Simulation summary

lanthanum lutetium oxide (C2/m) by r2SCAN+D4 (remark: doubtful: the cell and its end members may not have kept one structure) → energy of mixing from Lu2O3 and La2O3 in the P-3m1 structure 46.56 meV/atom